First-principles data

Formula  Method  ΔV (doped − undoped) [Å³]  Residual energy after dopant removal [eV]  Magnitude of the volume change remaining once the dopant is removed [Å³]
sample 22 of the contact of amorphous Ti0.50Si0.50 on silicon with Si replaced by Ga at plane 2, site 3 (4 Si neighbours)  r2SCAN  1.84  0.00078  0.28
amorphous Ti0.62(Si,Ge)0.38 contact on Si0.5Ge0.5 (sample 1) with P in place of the plane-1 Si atom at site 3 (adjacent to 2 Ti, 1 Ge and 2 Si)  r2SCAN  -1.94  -6e-05  0.022
As-doped a-Ti0.50Si0.50/Si contact (wide-cell sample 6, dopant on Si site 6 in plane 4, with 4 Si neighbors)  r2SCAN  1.19  0.00082  0.22
Se-doped a-Ti0.50(Si,Ge)0.50/Si0.5Ge0.5 contact (wide sample 7, dopant on Si site 2 in plane 2, coordination: 2 Ge + 2 Si)  r2SCAN  7.86  0.00071  0.093
B_Si defect coordinated to 2 Ge and 2 Si at site 2 in plane 3 of Si0.5Ge0.5/a-Ti0.33(Si,Ge)0.67 junction sample 1  r2SCAN  -12.5  -0.00014  0.18
Ga_Si in the film at the a-Ti0.50(Si,Ge)0.50/Si0.5Ge0.5 interface (sample 11, site 1, coordination: 2 Ge, 2 Si)  r2SCAN  3.14  -5e-05  0.24
Sb_Si defect coordinated to 1 Ge and 3 Si at site 2 in plane 3 of Si0.5Ge0.5/a-Ti0.33(Si,Ge)0.67 junction sample 4  r2SCAN  8.69  0.00055  0.15
Al-doped a-Ti0.62Si0.38/Si contact (sample 1, dopant on Si site 5 in the film, coordination 6 Ti + 2 Si)  r2SCAN  7.44  0.00022  0.079
B for Si in plane 3 (site 2, with 4 Si as neighbours) at a contact of amorphous Ti0.50Si0.50 on Si, sample 10  r2SCAN  -9.72  0.00066  0.072
Se-for-Si substitution in layer 1 of wide a-Ti0.50Si0.50/Si interface sample 4 (site 4, NN: 3 Ti + 2 Si)  r2SCAN  7.18  0.00030  0.016
sample 21 of the contact of amorphous Ti0.50Si0.50 on silicon with Si replaced by S at plane 3, site 2 (4 Si neighbours)  r2SCAN  -0.00555  0.00094  0.071